{"formula": "rutile GeO2", "case": "+2% biaxial strain in the (110) plane", "xc": "PET-OMAD-S (machine-learned potential)", "energy relative to the unstrained structure [meV per atom]": 14.09, "average in-plane stress (σxx + σyy)/2 (tensile > 0) [GPa]": 11.44}